{"formula": "a-GaZnO (Ga:Zn = 1:5)", "case": "O atom (bonded to 4 Zn; 3.64 Å from the defect) at interstitial H (charge +1; as a hydroxyl; nearest metals Zn at 2.4 Å, Zn at 2.4 Å, Zn at 2.5 Å, Zn at 2.6 Å and Zn at 2.8 Å)", "xc": "DFT-r2SCAN", "remark": "not checked against measurements; a learned potential made the glass; includes a lasting rearrangement of the glass; without the cell's charged background, about 0.2 eV higher per unit of positive charge; with the core hole its sign may differ", "ΔEB(O 1s, initial state) with respect to the pristine-film O average [eV]": -0.31, "initial-state O 1s core-level shift (CLS) from the same atom's binding energy in the pristine structure [eV]": -0.18}
{"formula": "O vacancy near the interface of SiO2 on polar Al0.25Ga0.75N surfaces", "case": "1.1 Å into the amorphous SiO2 from interface 2, the N face, (000-1), of Al0.25Ga0.75N against SiO2, total charge +1, reaction: Si-H-Si → Si-Si + H on a nearby anion", "xc": "HSE06 + transition-state theory with a kT/h prefactor", "remark": "one path at one site in one model; not checked against measurements", "base-10 logarithm of the zero-point-corrected forward rate in s⁻¹ at 125 °C": -20.6, "base-10 logarithm of the zero-point-corrected forward rate in s⁻¹ at 400 °C": -6.7, "log10(k_reverse [s⁻¹]) at 125 °C, incl. ZPE": -5.1, "log10(k_reverse [s⁻¹]) at 400 °C, incl. ZPE": 2.5}
{"formula": "gaseous TiCl3(O2CH)", "case": "name: trichloro(formato)titanium", "xc": "CCSD(T)//ωB97X-D3(BJ)", "remark": "not checked against measurements", "vertical ionisation energy (VIE) [eV]": 11.42, "adiabatic IP (cation undergoes rearrangement) [eV]": 10.80}
{"formula": "alpha-quartz SiO2", "sg": "P3221", "case": "Zr on Si's site next to Zr on Si's site, charge -1, spin 1/2, about C1 symmetry, nucleus: O with 2 Zr at 1.93 to 1.98 Å, 1.98 Å from the atom with the most spin", "xc": "PBEsol on HSE06 geometries", "remark": "a lower, rearranged state exists", "isotropic ¹⁷O HFCC [MHz]": -0.78, "A_dip(¹⁷O) (A∥ = A_iso + 2A_dip) [MHz]": -8.60, "spin density integrated over the atom's Voronoi cell [electrons]": 0.077}